Simulation summary

| Compound | Space group | System | Functional | Substitution energy [eV] |
|---|---|---|---|---|
| rock-salt GaN | Fm-3m | Br substituting for N, 1 in 27 | SevenNet-0 (machine-learned potential) | 4.5 |
| Pt3Si | C2/m | Pb substituting for Si, 1 in 8 | r²SCAN+rVV10 | 2.6 |